DFT results

Pt4Pd3Au5 (space group Cm) by PET-OMAD-S (machine-learned potential) -> compression modulus 207 GPa